Calculated properties

We ran PBEsol on the (100) surface of Fe4Ni5 (space group I4/mmm) (7.5 Å film) and found that its surface energy is 2.76 J/m2.

We ran r2SCAN+SOC on the (101) facet of W5RuPt4 (space group P4/mmm) (10.8 Å thin film) (remark: doubtful: it includes the strain energy of another functional's geometry) and found that its surface energy is 3.05 J/m2.

When the (11-20) facet of CrTiHfN3 (space group P3m1) (4.6 Å thin film) is calculated with PBEsol (remark: not the ground state; doubtful), the surface energy is 2.90 J/m2.

When the (110) facet of NbRh4Al5 (space group P4/mmm) (8.3 Å thin film) is calculated with PBEsol, the surface energy is 2.09 J/m2.

We ran PBEsol on the (101) surface of WPd5Cu4 (space group P4/mmm) (11.0 Å film) and found that its surface energy is 2.13 J/m2.

When the (11-20) surface of In3AlAs2Sb2 (space group P3m1) (10.9 Å film) is calculated with LDA (remark: doubtful: it includes the strain energy of another functional's geometry), the surface energy is 0.43 J/m2.

When the (001) facet of Ti2NbSi6 (space group C222) (19.7 Å thin film) is calculated with LDA (remark: doubtful: it includes the strain energy of another functional's geometry), the surface energy is 2.27 J/m2.

We ran PBEsol on the (11-20) facet of RbScTe2 (space group R-3m) (8.5 Å thin film) and found that its surface energy is 0.37 J/m2.

We ran HSE06 on the (010) facet of WMoSiGe3 (space group Cm) (6.5 Å thin film) (remark: doubtful: it includes the strain energy of another functional's geometry) and found that its surface energy is 2.49 J/m2.

We ran r2SCAN+SOC on the (100) facet of IrPdZnSn (space group I-4m2) (8.3 Å thin film) (remark: doubtful: it includes the strain energy of another functional's geometry) and found that its surface energy is 1.25 J/m2.

When the (11-20) surface of MgCd4Se2Te3 (space group R3m) (6.7 Å film) is calculated with r2SCAN, the surface energy is 0.33 J/m2.

When the (11-20) facet of TaNiGa (space group P-6m2) (10.3 Å thin film) is calculated with optPBE-vdW (remark: doubtful: it includes the strain energy of another functional's geometry), the surface energy is 2.08 J/m2.

When the (110) facet of W2Rh3Zn (space group P4/mmm) (5.9 Å thin film) is calculated with r2SCAN, the surface energy is 2.84 J/m2.

When the (100) facet of Nb5Au (space group Cmmm) (9.2 Å thin film) is calculated with LDA (remark: doubtful: it includes the strain energy of another functional's geometry), the surface energy is 2.42 J/m2.

We ran SevenNet-0 (machine-learned potential) on the (010) facet of CrMoAs2 (space group Pmc21) (18.7 Å thin film) and found that its surface energy is 1.88 J/m2.

We ran r2SCAN on the (001) facet of Mg5Ga2 (space group C2/c) (4.5 Å thin film) (remark: doubtful: it includes the strain energy of another functional's geometry) and found that its surface energy is 0.76 J/m2.

When the (101) facet of SrAl2Te4 (space group P4/nbm) (7.7 Å thin film) is calculated with PET-OMat-S (machine-learned potential), the surface energy is 0.40 J/m2.

We ran LDA on the (10-10) facet of Hf3IrAu2Al3 (space group P-62m) (11.6 Å thin film) (remark: doubtful: it includes the strain energy of another functional's geometry) and found that its surface energy is 2.30 J/m2.

When the (11-20) surface of ZnInF6 (space group R-3) (5.3 Å film) is calculated with HSE06 (remark: doubtful: it includes the strain energy of another functional's geometry), the surface energy is 0.40 J/m2.

We ran r2SCAN+SOC on the (010) facet of Ir7Rh3 (space group C2/m) (5.7 Å thin film) (remark: doubtful: it includes the strain energy of another functional's geometry) and found that its surface energy is 2.98 J/m2.

When the (11-20) facet of SrCaPtAl (space group R3m) (8.6 Å thin film) is calculated with MACE-MPA-0 (machine-learned potential), the surface energy is 0.60 J/m2.

When the (110) facet of Hf5Fe4Pd (space group P4/mmm) (8.7 Å thin film) is calculated with HSE06 (remark: doubtful: it includes the strain energy of another functional's geometry), the surface energy is 2.47 J/m2.

We ran SevenNet-l3i5 (machine-learned potential) on the (110) facet of YMoN3 (space group Pmc21) (12.1 Å thin film) and found that its surface energy is 0.75 J/m2.

When the (100) facet of Ta2Ni3 (space group P4/nmm) (6.3 Å thin film) is calculated with BLYP (remark: doubtful: it includes the strain energy of another functional's geometry), the surface energy is 2.46 J/m2.